Compound	Case	Theory	Remark	Result
gas-phase ligand exchange MoOCl3 + Al(N(CH3)2)3 → MoO(N(CH3)2)Cl2 + Al(N(CH3)2)2Cl	-	r2SCAN-D4//ωB97X-D3(BJ)	not checked against measurements	ΔH_r(T = 298 K) -85.5 kJ/mol
gas-phase protolysis Cu(dmap)2 + HCOOH → Cu(HCOO)(dmap) + Hdmap	Hdmap: 1-dimethylamino-2-propanol, dmap: 1-dimethylamino-2-propoxide	r2SCAN-D4//ωB97X-D3(BJ)	the same calculation in ωB97M-V missed its lab check on transition metals' reaction enthalpies	ΔH_r(T = 298 K) 10.6 kJ/mol
isolated-molecule (gas-phase) reaction Al(CH3CH(CH3)O)(CH3)(OH) + H2O → Al(CH3CH(CH3)O)(OH)2 + CH4	-	r2SCAN-D4//ωB97X-D3(BJ)	-	ΔH_r(T = 298 K) -135.0 kJ/mol
exchange reaction SiH2I2(g) + SiCl(CH3)3(g) → SiH2ClI(g) + SiI(CH3)3(g)	-	PW6B95-D3(BJ)//ωB97X-D3(BJ)	not checked against measurements	ΔH_r(T = 298 K) 3.5 kJ/mol
gas-phase ligand exchange Al(CH3CH(CH3)O)(CH3)2 + In(CH3)3 → Al(CH3)3 + In(CH3CH(CH3)O)(CH3)2	-	CCSD(T)//ωB97X-D3(BJ)	not checked against measurements	ΔH_r(T = 298 K) 72.3 kJ/mol
the gas-phase oxidative addition Ir(acac)(cod) + CH3CH2I → Ir(C2H5)(acac)(cod)I	acac: acetylacetonate, cod: 1,5-cyclooctadiene	r2SCAN-D4//ωB97X-D3(BJ)	the same calculation in ωB97M-V missed its lab check on transition metals' reaction enthalpies	ΔH_r(T = 298 K) -53.2 kJ/mol
the gas-phase abstraction Rh(C2H4)2(acac) + Cl → Rh(CH3C(O)CHC(CH2)O)(C2H4)2 + HCl	acac: acetylacetonate	PBE0-D3(BJ)//ωB97X-D3(BJ)	the same calculation in ωB97M-V missed its lab check on transition metals' reaction enthalpies	ΔH_r(T = 298 K) -43.3 kJ/mol
gas-phase abstraction TaH3Cp2 + O → TaH2Cp2 + OH	-	ωB97M-V//ωB97X-D3(BJ)	this method missed its lab check on transition metals' reaction enthalpies; strong spin-orbit coupling is left out	ΔH_r(T = 298 K) -170.7 kJ/mol; reaction Gibbs free energy (T = 100 °C, p = 1 bar) -181.9 kJ/mol; reaction Gibbs free energy (T = 200 °C, p = 1 bar) -184.9 kJ/mol; reaction Gibbs free energy (T = 300 °C, p = 1 bar) -187.9 kJ/mol; reaction Gibbs free energy (T = 400 °C, p = 1 bar) -190.8 kJ/mol
gas-phase abstraction Ni(tmeda)Cl2 + F → Ni(CH3N(CH2)CH2CH2N(CH3)CH3)Cl2 + HF	tmeda: tetramethylethylenediamine	ωB97M-V//ωB97X-D3(BJ)	this method missed its lab check on transition metals' reaction enthalpies; spin-contaminated	ΔH_r(T = 298 K) -205.3 kJ/mol; reaction Gibbs free energy (T = 100 °C, p = 1 bar) -211.1 kJ/mol; reaction Gibbs free energy (T = 200 °C, p = 1 bar) -212.6 kJ/mol; reaction Gibbs free energy (T = 300 °C, p = 1 bar) -214.1 kJ/mol; reaction Gibbs free energy (T = 400 °C, p = 1 bar) -215.6 kJ/mol
gas-phase ligand exchange Ni(Me-amd)2 + AlH3 → NiH(Me-amd) + AlH2(Me-amd)	Me-amd: N,N'-dimethylacetamidinate	PW6B95-D3(BJ)//ωB97X-D3(BJ)	not checked against measurements	ΔH_r(T = 298 K) -54.7 kJ/mol
gas-phase protolysis Ti(CH3)(NH2)Cp2 + NH3 → Ti(NH2)2Cp2 + CH4	-	PBE0-D3(BJ)//ωB97X-D3(BJ)	the same calculation in ωB97M-V missed its lab check on transition metals' reaction enthalpies	ΔH_r(T = 298 K) -55.8 kJ/mol
the gas-phase ligand exchange RhH(CO)4 + Ga(CH3)3 → Rh(CH3)(CO)4 + GaH(CH3)2	-	r2SCAN-D4//ωB97X-D3(BJ)	not checked against measurements	ΔH_r(T = 298 K) 60.4 kJ/mol
reaction of ScBrF2 with HF to form ScF3 and HBr in the gas phase	-	r2SCAN-D4//ωB97X-D3(BJ)	the same calculation in ωB97M-V missed its lab check on transition metals' reaction enthalpies	ΔH_r(T = 298 K) -15.8 kJ/mol
gas-phase protolysis Pt(CH3)3Cp + HI → Pt(CH3)3I + CpH	-	ωB97M-V//ωB97X-D3(BJ)	this method missed its lab check on transition metals' reaction enthalpies	ΔH_r(T = 298 K) 16.9 kJ/mol; reaction Gibbs free energy (T = 100 °C, p = 1 bar) 3.7 kJ/mol; reaction Gibbs free energy (T = 200 °C, p = 1 bar) 0.5 kJ/mol; reaction Gibbs free energy (T = 300 °C, p = 1 bar) -2.5 kJ/mol; reaction Gibbs free energy (T = 400 °C, p = 1 bar) -5.3 kJ/mol
reaction of Ta(CH3)3(NH2)Cl with NH3 to form Ta(CH3)3(NH2)2 and HCl in the gas phase	-	CCSD(T)//ωB97X-D3(BJ)	the same calculation in ωB97M-V missed its lab check on transition metals' reaction enthalpies	ΔH_r(T = 298 K) 83.1 kJ/mol
gas-phase protolysis Pt(CH3)2(cod) + HN(CH3)2 → Pt(N(CH3)2)(CH3)(cod) + CH4	cod: 1,5-cyclooctadiene	PW6B95-D3(BJ)//ωB97X-D3(BJ)	the same calculation in ωB97M-V missed its lab check on transition metals' reaction enthalpies	ΔH_r(T = 298 K) -7.4 kJ/mol
gas-phase protolysis Pt(CH3)2(cod) + CH3CH(CH3)OH → Pt(CH3CH(CH3)O)(CH3)(cod) + CH4	cod: 1,5-cyclooctadiene	ωB97M-V//ωB97X-D3(BJ)	this method missed its lab check on transition metals' reaction enthalpies	ΔH_r(T = 298 K) -27.5 kJ/mol; reaction Gibbs free energy (T = 100 °C, p = 1 bar) -8.3 kJ/mol; reaction Gibbs free energy (T = 200 °C, p = 1 bar) -2.4 kJ/mol; reaction Gibbs free energy (T = 300 °C, p = 1 bar) 3.7 kJ/mol; reaction Gibbs free energy (T = 400 °C, p = 1 bar) 10.0 kJ/mol
the gas-phase ligand exchange WBr5 + SiH2I2 → WBr4I + SiH2BrI	-	r2SCAN-D4//ωB97X-D3(BJ)	not checked against measurements; strong spin-orbit coupling is left out	ΔH_r(T = 298 K) -8.2 kJ/mol
gas-phase protolysis Pt(CH3)3Cp + N2H4 → Pt(NH2NH)(CH3)3 + CpH	-	PBE0-D3(BJ)//ωB97X-D3(BJ)	the same calculation in ωB97M-V missed its lab check on transition metals' reaction enthalpies	ΔH_r(T = 298 K) 133.7 kJ/mol
gas-phase ligand exchange Ti(N(CH3)2)3Cp + AlCl3 → Ti(N(CH3)2)3Cl + AlCpCl2	-	ωB97M-V//ωB97X-D3(BJ)	not checked against measurements	ΔH_r(T = 298 K) -0.5 kJ/mol; reaction Gibbs free energy (T = 100 °C, p = 1 bar) -11.8 kJ/mol; reaction Gibbs free energy (T = 200 °C, p = 1 bar) -14.4 kJ/mol; reaction Gibbs free energy (T = 300 °C, p = 1 bar) -16.9 kJ/mol; reaction Gibbs free energy (T = 400 °C, p = 1 bar) -19.4 kJ/mol
IrCl(CO)3 + HN(CH3)2 → Ir(N(CH3)2)(CO)3 + HCl (protonolysis, gas phase)	-	PW6B95-D3(BJ)//ωB97X-D3(BJ)	the same calculation in ωB97M-V missed its lab check on transition metals' reaction enthalpies	ΔH_r(T = 298 K) 95.1 kJ/mol
reaction of MoCl5 with HBr to form MoBrCl4 and HCl in the gas phase	-	ωB97M-V//ωB97X-D3(BJ)	this method missed its lab check on transition metals' reaction enthalpies	ΔH_r(T = 298 K) -6.0 kJ/mol; reaction Gibbs free energy (T = 100 °C, p = 1 bar) -7.7 kJ/mol; reaction Gibbs free energy (T = 200 °C, p = 1 bar) -8.1 kJ/mol; reaction Gibbs free energy (T = 300 °C, p = 1 bar) -8.5 kJ/mol; reaction Gibbs free energy (T = 400 °C, p = 1 bar) -8.8 kJ/mol
the gas-phase ligand exchange SiBr4 + SiCl4 → SiBr3Cl + SiBrCl3	-	PBE0-D3(BJ)//ωB97X-D3(BJ)	not checked against measurements	ΔH_r(T = 298 K) 1.4 kJ/mol
Ta(CH2)(CH3)2Cl2 + OH abstraction channel of the gas-phase O + Ta(CH3)3Cl2 reaction	-	r2SCAN-D4//ωB97X-D3(BJ)	the same calculation in ωB97M-V missed its lab check on transition metals' reaction enthalpies	ΔH_r(T = 298 K) -47.6 kJ/mol